Computed values

Task: estimate the HSE06 result for interstitial hydrogen near the interface between amorphous Al<sub>2</sub>O<sub>3</sub> and the underlying amorphous SiO<sub>2</sub> (3.5 Å from interface 2 in a-SiO<sub>2</sub>, bonded to 1 O for q = +1 and to 2 Al for q = -1) (remark: one site in one model; not converged with the cell's size; its depth differs with its charge; this method missed its lab check).
Answer: thermodynamic transition level ε(+1/-1) relative to the valence band maximum of amorphous Al<sub>2</sub>O<sub>3</sub> 3.69 eV, E<sub>CBM</sub>(a-Al<sub>2</sub>O<sub>3</sub>) − ε(+1/-1) 1.74 eV, thermodynamic transition level ε(+1/-1) relative to the valence band maximum of amorphous SiO<sub>2</sub> 4.18 eV and E<sub>CBM</sub>(a-SiO<sub>2</sub>) − ε(+1/-1) 3.29 eV